Computed values

## dimerized Si(100) (2×1) carrying 2.5 F atoms/nm² on former OH sites of an adlayer of one OH and one H per dimer, with all OH lined up on one side of the row, recoil ejection of F from the surface, F recoil perpendicular to and away from the surface, site 0.60 Å below the outermost atom, 1 F–Si surface bond, cell area 1.18 nm², 0 K
r²SCAN+rVV10 on r²SCAN geometries results
remark: the same calculation in r2SCAN missed its lab check on differences between elements' cohesive energies
frozen-geometry removal energy E_rem of neutral F: 5.82 eV